crystal & case & functional & remark & result \\
\hline
Pca2₁ Hf0.75Zr0.25O2 with 12.5% Sc on cation sites, compensated by vacancies on 3.12% of O sites & stress-free, one quasi-random Hf21Zr7Sc4O62 cell & r2SCAN+rVV10 & - & mean static dielectric constant at fixed strain 25.7; clamped static relative permittivity along a (long axis) 19.6; ε_b at fixed strain (static) 23.8; static dielectric tensor component ε_33 at fixed strain, with 3 along the polar axis c 33.6 \\
t-phase Hf0.5Zr0.5O2 (space group P42/nmc) with 6.25 cation% Ge and 6.25 cation% Ce & stress-free, one quasi-random Hf14Zr14Ge2Ce2O64 cell & r2SCAN meta-GGA & not checked against measurements; the tetragonal cell is distorted, and is tetragonal only on average & mean high-frequency relative permittivity 4.98 \\
HCOO on Cp-precovered Ru(0001) (1.3 Cp/nm²) & 1.59 nm² cell & rev-vdW-DF2 & - & net adsorbate charge (Bader partitioning of the electron density) -0.63 e; adsorbate-induced work function change -0.13 eV; ω_max of the adsorbate (harmonic) 2938 cm-1 \\
clean copper (100) surface & reaction N2H4 → NHNH2* + H* (dissociative adsorption), 1.01 nm² cell & r2SCAN+rVV10 & - & transition-state interatomic distance of the H–N bond broken in the reaction 1.60 angstrom; lower bound on the imaginary frequency of the transition state 1018 cm-1 \\